Computed values

With r2SCAN+rVV10//rev-vdW-DF2, we obtain for the reaction TiF4* → TiF3* + F* on Al-terminated Al3Ti(110) precovered with 7.1 CH3 per nm² (1.4 nm² cell) (remark: the same calculation in rev-vdW-DF2 missed its lab check on clean surfaces' barriers; the surface itself rearranges; the layer rearranges into a lower form than its reference; an adsorbed state may be short-lived; the layer has a lower arrangement that the search missed; counts from the reactant's rearranged layer; the top may be too high, as its layer is in a higher form than the reactant's; the search may have missed a lower arrangement of the layer; the layer is metastable) an activation energy (Ea) relative to the adsorbed reactant state of 0.99 eV. Calculations on N on As's site next to Se on As's site in zinc-blende GaAs in F-43m (charge 0, spin 1/2, about Cs symmetry, nucleus: As with 4 Ga at 2.44 to 2.50 Å, 2.5 Å from the atom with the most spin, mean of 2 alike) with r2SCAN on HSE06 geometries (remark: this charge is never the stable one; the cell is far too small for this state) yield a ⁷⁵As NQCC of 31.6 MHz and a Voronoi spin population of the atom of 0.030 electrons. With r²SCAN, we obtain for an O atom (bonded to 1 In and 2 Ga; 3.11 Å from the defect) at an O vacancy holding one H (charge -1; as H on metal; the missing O was bonded to 1 In and 2 Ga; nearest metals Ga at 1.6 Å, Ga at 2.0 Å, In at 2.2 Å, Ga at 3.3 Å and Ga at 3.3 Å) in amorphous ternary oxide containing indium and gallium in a mole ratio of 1 to 5 (remark: such values missed their lab check; a learned potential made the glass; metals trap two of the electrons, and in HSE06 such forms are almost never as stable as charge +1) a ¹⁷O quadrupole coupling constant (C_Q) of -5.34 MHz and an electric field gradient asymmetry parameter of 0.89. With r2SCAN+rVV10 + harmonic transition-state theory on rescaled rev-vdW-DF2 geometries and vibrations, we obtain for F diffusion into the Si-terminated (112) surface of tetragonal WSi2 (adsorbed fluorine at 4.8 atoms per nm² (4 per cell), only the most loosely bound atom leaving the adlayer, from its most favorable surface site to its most favorable site at most 2.15 Å below the surface) (remark: not checked against measurements; the saddle leads to a state with another adatom moved) a log₁₀(k/s⁻¹) at 200 °C of -44.3, a log₁₀(k/s⁻¹) at 300 °C of -34.5 and a log₁₀(k/s⁻¹) at 400 °C of -27.6. Calculations on gaseous Pt(CO)2(PMe3) (name: dicarbonyl(trimethylphosphine)platinum) with G0W0@ωB97X-D3(BJ)//ωB97X-D3(BJ) (remark: not checked against measurements) yield an IE of occupied level 7, numbered from the top with degenerate levels merged of 12.4 eV, an IE of occupied level 8, numbered from the top with degenerate levels merged of 14.2 eV, an IE of occupied level 9, numbered from the top with degenerate levels merged of 14.6 eV, an IE of occupied level 10, numbered from the top with degenerate levels merged of 15.1 eV, an IE of occupied level 11, numbered from the top with degenerate levels merged of 15.2 eV and an IE of occupied level 12, numbered from the top with degenerate levels merged of 15.3 eV. With HSE06-D3(BJ)//r2SCAN+rVV10, we obtain for the reaction Zn(acnac)* + F* + Hacnac(g) → Zn(acnac)2* + HF(g) (acnac = 4-iminopent-2-en-2-olate) at a top Zn atom (originally bonded to 4 F and 1 O) on F-terminated wurtzite ZnO(10-10) with 11.9 F/nm² (1.34 nm² surface cell) (remark: not checked against measurements; the surface is metastable, as it has a lower form) a reaction energy of ligand uptake of -0.74 eV. With RPBE, we obtain for W on the Sc site at the coincidence interface between Al3Sc(111) and O-terminated α-quartz SiO2(0001) (A = 0.87 nm² per solute, coincidence lattice of 3:4 surface meshes, azimuthal rotation 30°, SiO2 strained by 1.7% and 1.7%) (remark: the same calculation in r2SCAN missed its lab check; an idealized interface, with no sites tried inside the SiO2; the partner has distorted; a lower structure may exist; the conductor would break within itself first; the fracture surfaces are metastable; the bare oxygen-rich face may have a lower form) a change in Griffith work of interfacial separation per solute atom (Rice-Wang, negative if embrittling), solute on the Al3Sc fracture surface of 0.08 eV. With harmonic transition-state theory on RPBE//rev-vdW-DF2, we obtain for the reaction SiH2Cl2* → SiHCl2* + H* on Si-terminated TaSi2(10-12) precovered with 17.7 Ta per nm² (1.53 nm² cell) (remark: the surface itself rearranges; an adsorbed state may be short-lived; it may split as it lands; the layer has a lower arrangement that the search missed; the barrier may be far too high, as the path may not begin at the reactant's lowest pose; the saddle is mainly another motion than the bond's breaking; further bonds break past the saddle) a log10(k1/s⁻¹), forward step, T = 200 °C of -16.8, a log10(k1/s⁻¹), forward step, T = 300 °C of -11.4 and a log10(k1/s⁻¹), forward step, T = 400 °C of -7.6. Calculations on an ordered alloy with Sn on 1 of 16 Mo sites in Mo in Im-3m (neutral Mo15Sn cell of symmetry Pm-3m, in tension along [100], other stresses relaxed) with GGA-PBEsol (remark: not checked against measurements; earlier instabilities weren't tested) yield an ideal tensile strength σ_ideal at the first Cauchy stress maximum of 22.8 GPa, an ε_eng at peak tensile stress of 12.5 % and a relative change in ideal tensile strength (ITS) compared with the undoped material of -24.4 %. Calculations on interstitial Ti in diamond cubic Si in Fd-3m (charge 0, spin 1, about C3v symmetry, nucleus: Si with 4 Si at 2.33 to 2.41 Å and 1 Ti at 2.47 Å, 2.47 Å from the atom with the most spin, mean of 3 alike) with r2SCAN on HSE06 geometries (remark: the ground state is unsure; rough, as it's sensitive to the k-mesh; the isotropic part lacks core polarization) yield an A_iso(²⁹Si) of 10.3 MHz and a b(²⁹Si) (A∥ = a + 2b) of -1.50 MHz. With r²SCAN, we obtain for an O atom (bonded to 1 Ga and 3 Zn; 3.01 Å from the defect) at an O vacancy with one H 2.4 Å away (charge -1; as H on metal; the missing O was bonded to 1 Ga and 3 Zn; the metals nearest to the vacant site are Zn at 1.6 Å, Ga at 1.8 Å, Zn at 2.0 Å, Zn at 2.5 Å and Zn at 3.5 Å) in amorphous ternary oxide containing gallium and zinc in a mole ratio of 1 to 2 (remark: not checked against measurements; a learned potential made the glass; metals trap two of the electrons, and in HSE06 such forms are almost never as stable as charge +1; without the cell's charged background, about 0.2 eV higher per unit of positive charge; with the core hole its sign may differ) an initial-state oxygen 1s core-electron binding energy minus its mean value in the film without defects of -0.01 eV and an initial-state ΔBE(O 1s) vs. the same atom without the defect of -0.20 eV. With r2SCAN on HSE06 geometries, we obtain for the P_{Si}-Hf_{Si} associate in low quartz (SiO2) (charge 0, spin 1/2, about C1 symmetry, nucleus: O with 1 Si at 1.63 Å, 1 P at 1.73 Å and 1 Hf at 2.82 Å, 1.73 Å from the atom with the most spin) (remark: this charge is never the stable one; in a test radical the isotropic part was over 25% off the all-electron value) an isotropic ¹⁷O hyperfine constant A_iso of -168 MHz and an axial component of the ¹⁷O hyperfine tensor, (A∥ − A_iso)/2 of -28.0 MHz. Calculations on the Li_{Al}-Ge_{Al} associate in aluminum nitride AlN (charge 0, spin 1/2, about Cs symmetry, nucleus: N with 4 Al at 1.89 to 1.91 Å, 2.88 Å from the atom with the most spin, mean of 2 alike) with r2SCAN on HSE06 geometries (remark: in a test radical the isotropic part was over 25% off the all-electron value) yield an isotropic hyperfine parameter A_iso of ¹⁴N of 4.32 MHz and a dipolar hyperfine coupling T of ¹⁴N (A∥ = A_iso + 2T) of 2.69 MHz. Calculations on the reaction In(CH3)2* → InCH3* + CH3(g) (desorption of a radical) at a surface Sb atom on otherwise clean GaSb(110) surface (1.58 nm² surface cell) with rev-vdW-DF2//r2SCAN+rVV10 (remark: not checked against measurements) yield an energy of desorption of 1.94 eV. With binary-encounter-Bethe (BEB) theory on G0W0 levels//ωB97X-D3(BJ), we obtain for gaseous SiH3(OAc) (name: (acetato)silane) (remark: not checked against measurements) a total electron-impact ionization cross section at 12 eV of 0.0681 Å², a total electron-impact ionization cross section at 15 eV of 0.921 Å², a total electron-impact ionization cross section at 20 eV of 3.35 Å², a total electron-impact ionization cross section at 30 eV of 7.25 Å², a total electron-impact ionization cross section at 50 eV of 10.7 Å² and a total electron-impact ionization cross section at 70 eV of 11.6 Å². With harmonic transition-state theory on r2SCAN+rVV10//rev-vdW-DF2, we obtain for the reaction Ti(N(CH3)2)3(Cp)* + H* → Ti(N(CH3)2)3* + CpH* on Si-terminated C54-TiSi2(111) precovered with 13.2 H per nm² (surface cell area 1.82 nm²) (remark: the same calculation in rev-vdW-DF2 missed its lab check on clean surfaces' barriers; the surface itself rearranges; the layer rearranges into a lower form than its reference; the layer has a lower arrangement that the search missed; the search may have missed a lower arrangement of the layer; may include a further rebuilding of the surface; the barrier may be too low, as DFT didn't follow the whole path; only an estimate, as no saddle converged; may be too fast, as any rise to the separated fragments isn't counted) a log10(kf/s⁻¹) at 200 °C, per site at unit coverages of -3.6, a log10(kf/s⁻¹) at 300 °C, per site at unit coverages of -0.7 and a log10(kf/s⁻¹) at 400 °C, per site at unit coverages of 1.2. Calculations on the aqueous reaction HOCl + H16Si10 (SMILES [SiH2]1[SiH]2[SiH2][SiH]3[SiH2][SiH]1[SiH2][SiH]([SiH2]2)[SiH2]3) → HCl + H16OSi10 (SMILES O[Si]12[SiH2][SiH]3[SiH2][SiH]([SiH2][SiH]([SiH2]3)[SiH2]1)[SiH2]2) (1 M undissociated species in pure water, implicit solvent only) with ωB97M-V/SMD//B3LYP-D4 (remark: checked against only a few measurements) yield a reaction Gibbs energy ΔrG at 25 °C of -310.1 kJ mol⁻¹ and an electronic energy difference ΔEel (products minus reactants) of -317.0 kJ mol⁻¹. Calculations on interstitial F in amorphous InGaZnO4 (cooled at 3 K/ps) with HSE (remark: a learned potential made the glass; not checked against measurements; a lower hop is often missed; one hop doesn't show how mobile it is) yield a standard deviation across sites of the lowest single-hop activation energy of F, charge -1 of 0.40 eV. Calculations on the W_{Hf}-N_{O} associate in ordered Hf0.5Zr0.5O2 in Pc, #7 (polar orthorhombic phase, Hf and Zr in alternate (001) planes, charge 0, spin 1/2, on the O site with 2 Hf and 1 Zr at a mean 2.11 Å, about C1 symmetry, nucleus: Zr with 7 O at 2.04 to 2.28 Å, 3.4 Å from the atom with the most spin) with HSE (remark: hardly checked against measurements for such a metal; the isotropic part is numerically unsure by about 3 MHz; the isotropic part lacks core polarization) yield an isotropic ⁹¹Zr HFCC of -16.8 MHz. With rev-vdW-DF2, we obtain for the reaction Co(iPr-dad)2* → Co(iPr-dad)* + iPr-dad* on Co/Si-terminated CoSi2(110) (iPr-dad: 1,4-diisopropyl-1,4-diazabutadiene) (remark: this method puts whole depositions too far uphill) a ΔE_rxn (species adsorbed separately) of -4.06 eV. With ωB97X-D3(BJ), we obtain for gaseous Pt(CH3)(OH)(CO)2 a net dipole moment of 2.02 D. With HSE, we obtain for N on O's site next to Sc on Zr's site in monoclinic ZrO2 in P21/c (in its lowest form at each charge) (remark: the pair may not be bound; its two charges lie on unlike sites or axes; not checked against measurements) a transition level (+/2-) above Ev of 2.18 eV, a ∂(ε(+1/-2) − E_VBM)/∂P of 3 meV/GPa and a shift per unit pressure of the (+1/-2) trap depth measured from the conduction band edge, EC − ET of -6 meV/GPa. With r2SCAN ΔSCF, we obtain for a Zn atom (neighbours O at 1.92, 1.97, 2.02 and 2.03 Å; nearest metal In at 2.91 Å; 1.92 Å from the defect) at an O vacancy (charge +2; the missing O was bonded to 2 In and 1 Zn; nearest metals Zn at 1.9 Å, In at 1.9 Å, In at 2.3 Å, In at 3.1 Å and In at 3.2 Å) in amorphous In-Ga-Zn oxide (In:Ga:Zn = 4:1:1) (remark: not checked against measurements; a learned potential made the glass; without the cell's charged background, about 0.2 eV higher per unit of positive charge) a Zn 2p binding energy relative to the average for zinc in the defect-free film of 0.08 eV. Calculations on a surface O atom (bonded to 2 Hf, and to Mo of the adsorbate; 0.5 Å above the adsorbate-free surface's top heavy atom) beside reacted MoF6 (split into F4Mo (on Hf and O) and 2 × F (on Hf)) on clean (001)-oriented monoclinic HfO2 surface (θ = 0.95 nm⁻²) with r2SCAN+rVV10 (remark: the surface is metastable, as it has a lower form; other products may be lower) yield a shortest O-Hf bond distance of 2.29 Å, a longest O–Hf bond length of 2.38 Å and a surface–adsorbate O–Mo bond length of 1.77 Å.